First-principles data

When BaPdRhGe2 in F222 is calculated with DFT-LDA, the density of states within about 0.4 eV of the Fermi energy is 0.576 states/eV per atom. We ran HSE06 hybrid DFT on Sc2IrNi2Pt in C2/c ([001]–[010] shear strain: +1.12%) and found that its density of states within about 0.4 eV of the Fermi energy is 0.597 states/eV per atom, its strain energy per atom is 0.445 meV atom⁻¹ and its shearing stress is 0.835 GPa. We ran LDA+SOC on Li3NiO2 in P42/mnm and found that its density of states within about 0.4 eV of the Fermi energy is 0.475 states/eV per atom, its maximum spin magnetic moment on a single atom is 0.774 Bohr magnetons and its maximum magnitude of the site-projected orbital moment is 0.116 Bohr magnetons. We ran GGA-PBEsol on CoPd4Ni8 in C2/m and found that its density of states within about 0.4 eV of the Fermi energy is 1.423 states/eV per atom, its spin polarization ratio near the Fermi energy is -63.61 % and its maximum spin magnetic moment on a single atom is 1.864 Bohr magnetons. When Ag3AuIn8 in P422 is calculated with r2SCAN meta-GGA, the density of states within about 0.4 eV of the Fermi energy is 0.346 states/eV per atom. We ran r2SCAN meta-GGA on Cr2Cu2SbS6 in C2/m (up-up-down spin configuration) and found that its density of states within about 0.4 eV of the Fermi energy is 0.178 states/eV per atom, its spin polarization ratio near the Fermi energy is 9.62 %, its maximum spin magnetic moment on a single atom is 2.678 Bohr magnetons and its total energy with respect to the solution started from parallel spins is 115.1 meV per Cr atom. We ran DFT-LDA on ordered Co3Al2.5Ga1.5 in Pm (58% unlike-species pairs, Pm ordering) and found that its density of states within about 0.4 eV of the Fermi energy is 0.704 states/eV per atom. We ran r2SCAN meta-GGA on pyrite-type PdSe2 (under an applied pressure of 2 GPa) and found that its density of states within about 0.4 eV of the Fermi energy is 0.535 states/eV per atom. We ran GGA-PBEsol on BaPdGa in P2_1/c and found that its density of states within about 0.4 eV of the Fermi energy is 0.633 states/eV per atom, its VRH shear modulus G is 12.71 GPa, its isotropic Young's modulus in the Voigt–Reuss–Hill (VRH) scheme is 33.71 GPa, its Hill-averaged Poisson ratio is 0.326, its longitudinal wave velocity of the polycrystalline aggregate is 2.714 km s⁻¹ and its polycrystalline transverse sound velocity is 1.380 km s⁻¹. We ran r2SCAN meta-GGA on Ru5Ni2Si4 in P3m1 and found that its density of states within about 0.4 eV of the Fermi energy is 0.632 states/eV per atom. We ran r2SCAN meta-GGA on Ni5Co2Cu4 in Cm and found that its density of states within about 0.4 eV of the Fermi energy is 0.849 states/eV per atom, its spin polarization ratio near the Fermi energy is -63.70 % and its maximum spin magnetic moment on a single atom is 2.075 Bohr magnetons. We ran r2SCAN meta-GGA on Ru5Ni2Si2Ge2 in P3m1 and found that its density of states within about 0.4 eV of the Fermi energy is 0.721 states/eV per atom. When Ni2AgCu6Sn3 in Imm2 is calculated with SG4, the density of states within about 0.4 eV of the Fermi energy is 0.400 states/eV per atom. When YWO4 in I4_1/a (under an applied pressure of 3 GPa) is calculated with rMS-RPBEl, the density of states within about 0.4 eV of the Fermi energy is 0.556 states/eV per atom. We ran r2SCAN meta-GGA on V8CrMo3 in C2/m ((100) in-plane biaxial strain of +1.5%) and found that its density of states within about 0.4 eV of the Fermi energy is 1.172 states/eV per atom, its strain energy per atom is 5.992 meV atom⁻¹ and its average in-plane stress (σ_xx + σ_yy)/2 (tensile > 0) is 3.998 GPa. We ran GGA-PBEsol on La6Sb3PSe2 in C2/m and found that its density of states within about 0.4 eV of the Fermi energy is 0.368 states/eV per atom, its VRH shear modulus G is 36.06 GPa, its isotropic Young's modulus in the Voigt–Reuss–Hill (VRH) scheme is 91.57 GPa, its Hill-averaged Poisson ratio is 0.270, its longitudinal wave velocity of the polycrystalline aggregate is 4.246 km s⁻¹ and its polycrystalline transverse sound velocity is 2.384 km s⁻¹. We ran GGA-PBEsol on CuIn6Sb2 in P-6 and found that its density of states within about 0.4 eV of the Fermi energy is 0.446 states/eV per atom and its E − E(P-62m order, 50% unlike pairs) is 26.16 meV atom⁻¹. When YSc2Hf3N6 in C2/m ((010) in-plane biaxial strain of +1%) is calculated with BEEF-vdW, the density of states within about 0.4 eV of the Fermi energy is 0.249 states/eV per atom. We ran r2SCAN meta-GGA on UPt4B in P6/mmm ((11-20) in-plane biaxial strain of +0.5%) (remark: doubtful: the cells may be in different spin or electronic states, so their differences needn't come from the stated change) and found that its density of states within about 0.4 eV of the Fermi energy is 0.620 states/eV per atom, its spin polarization ratio near the Fermi energy is 51.94 %, its maximum spin magnetic moment on a single atom is 2.510 Bohr magnetons and its strain energy per atom is -14.21 meV atom⁻¹. We ran DFT-LDA on Cr4AgHgSe8 in F-43m and found that its density of states within about 0.4 eV of the Fermi energy is 0.333 states/eV per atom, its spin polarization ratio near the Fermi energy is 69.11 % and its maximum spin magnetic moment on a single atom is 2.745 Bohr magnetons. We ran v2-sregTM on Ta7Ag6 in R-3m and found that its density of states within about 0.4 eV of the Fermi energy is 0.813 states/eV per atom. When V4CdO10 in Amm2 (+0.75% [001] uniaxial strain) is calculated with r2SCAN meta-GGA, the density of states within about 0.4 eV of the Fermi energy is 0.207 states/eV per atom, the spin polarization ratio near the Fermi energy is 87.88 %, the maximum spin magnetic moment on a single atom is 0.699 Bohr magnetons, the strain energy per atom is 0.122 meV atom⁻¹ and the uniaxial normal stress (compression negative) is 0.402 GPa. We ran vdW-DF-cx on La3Rh4Ge4 in Immm and found that its density of states within about 0.4 eV of the Fermi energy is 0.576 states/eV per atom. When Pt2NiAl3 in P-4m2 is calculated with LAK, the density of states within about 0.4 eV of the Fermi energy is 0.486 states/eV per atom. When Mo7Co6 in R-3m is calculated with r2SCAN meta-GGA, the density of states within about 0.4 eV of the Fermi energy is 0.971 states/eV per atom. We ran HSE06 hybrid DFT on CuGa4MnSe8 in R3m (lattice parameters set to CuIn4MnSe8 values) and found that its density of states within about 0.4 eV of the Fermi energy is 0.157 states/eV per atom, its spin polarization ratio near the Fermi energy is 89.72 % and its maximum spin magnetic moment on a single atom is 4.463 Bohr magnetons. When MnRh2Cd4 in P4/mmm (on the lattice of MnRh2Ga4) is calculated with HSE06 hybrid DFT, the density of states within about 0.4 eV of the Fermi energy is 0.339 states/eV per atom and the maximum spin magnetic moment on a single atom is 4.191 Bohr magnetons. We ran LDA (VWN) on Re3Pt12Cu in P4/mmm and found that its density of states within about 0.4 eV of the Fermi energy is 1.159 states/eV per atom. We ran rVV10 on ordered Ga0.875Al0.125Te in P3m1 (lattice parameters set to Ga7AlSe8 values) and found that its density of states within about 0.4 eV of the Fermi energy is 0.061 states/eV per atom, its VRH shear modulus G is 29.84 GPa, its isotropic Young's modulus in the Voigt–Reuss–Hill (VRH) scheme is 78.73 GPa, its c11 is 121.2 GPa, its c12 is 55.95 GPa and its c13 is 45.51 GPa. When Ca2LaYMg4Si4 in C2/m is calculated with GGA-PBEsol, the density of states within about 0.4 eV of the Fermi energy is 0.353 states/eV per atom, the VRH shear modulus G is 45.88 GPa, the isotropic Young's modulus in the Voigt–Reuss–Hill (VRH) scheme is 109.0 GPa, the Hill-averaged Poisson ratio is 0.187, the longitudinal wave velocity of the polycrystalline aggregate is 6.027 km s⁻¹ and the polycrystalline transverse sound velocity is 3.738 km s⁻¹. When Ag5Pd5Sn2 in Pmmm is calculated with GGA-PBEsol, the density of states within about 0.4 eV of the Fermi energy is 0.356 states/eV per atom. When ordered Ta2.5Nb2.5Mn in Pmm2 (52% unlike-species pairs, Pmm2 ordering) is calculated with rSCAN, the density of states within about 0.4 eV of the Fermi energy is 0.968 states/eV per atom.